DFT results

Crystal & Symmetry & Case & Method & Remark & Result \\
\hline
SnPbSe2 (tin lead selenide) & - & atomically thin sheet & GGA-PBEsol & doubtful: it includes the strain energy of another functional's geometry & ΔHf -0.4 eV atom⁻¹ \\
Zn3InGaO6 (zinc indium gallium oxide) & R3m & +2.4% uniaxial strain along [1-100] & GGA-PBEsol & - & c-axis length 41.11 Å; calculated density 6.082 g/cc; mean nearest-neighbour distance 1.971 Å; distance from zinc to the closest atom in its first coordination shell 1.949 Å; distance from zinc to the furthest atom in its first coordination sphere 2.003 Å; average strain perpendicular to the loading direction -0.830 % \\